r2SCAN run on amorphous InGaZnO4 (cooled at 270 K/ps), O atom (bonded to 1 In, 1 Ga and 1 Zn; 3.13 Å from the defect) at an O vacancy (charge +2; the missing O was bonded to 2 Ga and 1 Zn; nearest metals Ga at 2.1 Å, Ga at 2.7 Å, Zn at 2.7 Å, Ga at 3.4 Å and Zn at 3.9 Å) (remark: such values missed their lab check; a learned potential made the glass) finished: quadrupole coupling C_Q of ¹⁷O = 4.58 MHz, field-gradient asymmetry η = 0.47
r2SCAN run on amorphous In-Ga-Zn oxide (In:Ga:Zn = 3:1:2), O atom (bonded to 1 Ga and 2 Zn; to 1 In, 1 Ga and 2 Zn without the defect; 3.15 Å from the defect) at an O vacancy (charge +2; the missing O was bonded to 1 In, 1 Ga and 2 Zn; nearest metals Zn at 2.6 Å, Zn at 2.9 Å, Ga at 3.1 Å, In at 3.1 Å and In at 3.4 Å) (remark: such values missed their lab check; a learned potential made the glass; includes a lasting rearrangement of the glass) finished: quadrupole coupling C_Q of ¹⁷O = 4.54 MHz, field-gradient asymmetry η = 0.76